{"compound": "V_O defect in the interface region of a-Al2O3 on a-SiO2", "system": "1.7 Å from interface 1 on the amorphous SiO2 side", "method": "HSE06", "remark": "one site in one model; a metastable level; this method missed its lab check", "E(+2/+1) − EV, with EV of amorphous Al2O3 [eV]": 3.09, "E(+1/0) − EV, with EV of amorphous Al2O3 [eV]": 2.33}